Calculated properties

Q: What does TASK give for InGa4P2As3 (Imm2, No. 44) (-3% biaxial strain in the (001) plane)?
A: The calculated band gap is 1.76 eV.

Task: estimate the HSEsol result for MgAuSb (F-43m, No. 216) (+2% biaxial strain in the (001) plane, other dimensions held).
Answer: calculated band gap 0.00 eV

Q: What does HSE06 hybrid DFT give for MoNi4Pd2Zn (P-4m2, No. 115)?
A: The calculated band gap is 0.00 eV.

Task: estimate the HSE06 hybrid DFT result for BaNiO3 (P6_3mc, No. 186) (+2% biaxial strain in the (10-10) plane, other dimensions held).
Answer: calculated band gap 3.08 eV

Task: estimate the LC-ωPBE result for LiSr2AgP2 (P-6m2).
Answer: calculated band gap 5.60 eV

Q: What does HSE06 hybrid DFT give for NaLiZnO2 (P3m1, No. 156) (-3.6% uniaxial strain along [0001], other dimensions held)?
A: The calculated band gap is 3.53 eV.

Task: estimate the HSE06 hybrid DFT result for TaCoSe5 (Cmcm, No. 63) (+2.25% uniaxial strain along [100], other dimensions held).
Answer: calculated band gap 0.00 eV

Task: estimate the DFT-LDA result for C14H8Se2 (P2_1/c, No. 14).
Answer: calculated band gap 2.32 eV

Q: What does MS-B86bl give for Mg3HfIr8 (P3m1, No. 156)?
A: The calculated band gap is 0.00 eV.

Q: What does HSE06 hybrid DFT give for Mg2CoAs2O8 (P-1)?
A: The calculated band gap is 4.07 eV.

Task: estimate the GGA-PBEsol result for ScZr2Rh4Zn (R-3m, No. 166) (-1.5% biaxial strain in the (11-20) plane).
Answer: calculated band gap 0.00 eV

Task: estimate the HSE06 hybrid DFT result for FeAl2B2 (P4/mbm, No. 127).
Answer: calculated band gap 0.00 eV

Task: estimate the HSE06+D3(BJ) result for AuHO (P-1, No. 2).
Answer: calculated band gap 0.00 eV

Task: estimate the HSE06 hybrid DFT result for ZnTiCl6 (R-3, No. 148).
Answer: calculated band gap 2.91 eV

Q: What does HSE06 hybrid DFT give for Al5N2P2Bi (I-4m2, No. 119)?
A: The calculated band gap is 0.00 eV.

Q: What does GGA-PBEsol give for CoRu8 (I4/mmm, No. 139)?
A: The calculated band gap is 0.00 eV.